DFT results

When a (001)-oriented β-NaBH4 surface [P4_2/nmc] (11.6 Å thick layer) is calculated with PBEsol+D3(BJ), the VBM depth below vacuum is 6.63 eV. When fcc Sr is calculated with DFT (PBE), the cell parameter a is 6.027 Å, the mass density is 2.658 g/cm³, the average nearest-neighbor distance is 4.262 Å and the mean interatomic distance between strontium and its 12 nearest neighbouring atoms is 4.262 Å. As measured, Sr (Fm-3m) has a = 6.08 Å (fcc) and a density of 2.6 g/cm³ (α, 300 K). We ran DFT (r2SCAN) on a Ta atom occupying a Sn lattice site in Ba2SnTiO6 [Fm-3m] (1/4 substitution) and found that its cell parameter a is 8.130 Å, its avg. dopant–NN distance (6 neighbors) is 2.017 Å and its change in average atomic volume is -0.061 %. We ran HSE03 on a (100)-oriented ordered Ge0.5Si0.5O2 surface [Cmmm] (12.3 Å thick layer) and found that its calculated E_g (direct) is 3.994 eV. We ran SevenNet-l3i5 (machine-learned potential) on SnGe3S5Se3 [Cm] and found that its formation energy per atom is -0.20 eV atom⁻¹. When neutral antisite Nb on the Ta sublattice in TaNbO5 [Pm] (28-atom host supercell, chemical potentials taken from the elemental phases) is calculated with DFT (PBEsol), the formation energy is 0.68 eV. When a nanosheet of SnSb2Se2Te2 [R3m] (1-layer) is calculated with LAK (remark: doubtful), the VBM depth below vacuum is 5.11 eV. We ran DFT (r2SCAN) on a (111)-oriented antifluorite Li2Se surface (17.2 Å thick layer) and found that its surface energy γ is 0.34 J/m2. We ran PW91 on a (010)-oriented ordered Sn0.5Ge0.5O2 surface [Cmmm] (13.1 Å thick layer) (remark: doubtful: it includes the strain energy of another functional's geometry) and found that its surface energy γ is 0.96 J/m2. We ran DFT (PBEsol) on a (100)-oriented Ti3TaNi2Al6 surface [P2/m] (20.2 Å thick layer) and found that its average nearest-neighbor distance is 2.547 Å, its height difference between the highest and lowest nuclei in the film is 18.59 Å and its minimum atomic pair distance r_min is 2.374 Å. We ran MS2 on Sn2BiNbO6 [R3] and found that its electron effective mass m* is 1.05 m_e. We ran DFT (PBE) on the (11-20) surface of YScInN3 [P3m1] (5.0 Å film) and found that its electron affinity is 3.19 eV.